Computed values

When the reaction In-O + H2S → In-SH + H-O of one molecule with one In-O bond in In2O3 (amorphous) (at one 2.15 Å bond picked as typical, with the attacked In bonded to 6 O, and the leaving O to 3 In at angles of 90° and 119° to the bond, in the product) is calculated with r2SCAN+rVV10 (remark: a learned potential made the glass; other bonds change too; the molecule falls apart with no barrier), the Bader effective charge of the In being attacked is 1.89 e, the leaving O Bader charge is -1.31 e, the Bader charge q of the S from the incoming molecule is -0.41 e and the AIM charge on the hydrogen atom being transferred is 0.61 e.